Simulation summary

gas-phase reaction CoCp(CO) + Si(OH)(OSiH3)3 → CoH(OSi(OSiH3)3)Cp(CO), second reactant: a molecular model of a lone silanol; surface modeled: silica by ωB97X-D3(BJ) => Hirshfeld charge q_Co in reactant 1 0.15 e, d(H–O) of the reacting bond in the second reactant 0.96 Å, Mayer bond index for the H-O bond that reacts in the second reactant 0.93
formation of CoHI(CO)₂(NO) from Co(CO)₂(NO) and HI by gas-phase oxidative addition by ωB97X-D3(BJ) (remark: spin-contaminated) => Hirshfeld charge q_Co in reactant 1 0.10 e
gas-phase reaction CoCp(CO) + SiH3NHSiH3 → CoH(N(SiH3)2)Cp(CO), second reactant: a molecular model of an imide bridge; surface modeled: silicon nitride by ωB97X-D3(BJ) => Hirshfeld charge q_Co in reactant 1 0.15 e, d(H–N) of the reacting bond in the second reactant 1.01 Å, Mayer bond index for the H-N bond that reacts in the second reactant 0.91
gas-phase reaction CoCp(CO) + Si(OH)2(OSiH3)2 → CoH(OSi(OH)(OSiH3)2)Cp(CO), second reactant: a molecular model of a geminal silanol; surface modeled: silica by ωB97X-D3(BJ) => Hirshfeld charge q_Co in reactant 1 0.15 e, d(H–O) of the reacting bond in the second reactant 0.96 Å, Mayer bond index for the H-O bond that reacts in the second reactant 0.93
the gas-phase oxidative addition Co(CO)2(NO) + H2O → CoH(OH)(CO)2(NO) by ωB97X-D3(BJ) (remark: spin-contaminated) => Hirshfeld charge q_Co in reactant 1 0.10 e